| Compound | Space group | Case | Theory | E_vac − E_VBM [eV] |
|---|---|---|---|---|
| (100)-oriented cesium monouranate surface | I4/mmm, no. 139 | film 4.4 angstroms in thickness | DFT-r2SCAN | 3.82 |